First-principles data

| compound | case | functional | remark | thermochemical threshold at 0 K [eV] |
|---|---|---|---|---|
| gas-phase DI channel e⁻ + SnBrI → 2e⁻ + SnBr⁺ + I | - | ωB97M-V//ωB97X-D3(BJ) | not checked against measurements | 9.66 |
| gas-phase negative ion production via e⁻ + CF3CF=CHF → CHFCFCF2 + F⁻ | parent molecule: (Z)-1,2,3,3,3-pentafluoropropene | ωB97M-V//ωB97X-D3(BJ) | not checked against measurements | 1.70 |
| Br⁻ production by DEA to gas-phase InFBr with InF as the neutral fragment | - | r2SCAN-D4//ωB97X-D3(BJ) | not checked against measurements | -1.83 |
| gas-phase ion-pair dissociation e⁻ + PH2(SH) → PH(SH)⁺ + H⁻ + e⁻ | - | PBE0-D3(BJ)//ωB97X-D3(BJ) | not checked against measurements | 10.72 |
| gas-phase dissociative ionization e⁻ + SnMe2I → SnMeI + CH3⁺ + 2 e⁻ | - | CCSD(T)//ωB97X-D3(BJ) | not checked against measurements | 11.17 |
| gas-phase dissociative electron attachment e⁻ + P(iPr)Cl2 → P(iPr)Cl⁻ + Cl | - | PBE0-D3(BJ)//ωB97X-D3(BJ) | not checked against measurements | 2.33 |
| electron-attachment-induced fragmentation of vapor-phase AsF2Cl into AsFCl⁻ and neutral F | - | PBE0-D3(BJ)//ωB97X-D3(BJ) | not checked against measurements | 3.22 |
| gas-phase ion-pair formation e⁻ + Hf(MeCp)Me(OMe) → HfMe(OMe)⁺ + MeCp⁻ + e⁻ | - | B2GP-PLYP-D3(BJ)//ωB97X-D3(BJ) | not checked against measurements | 9.00 |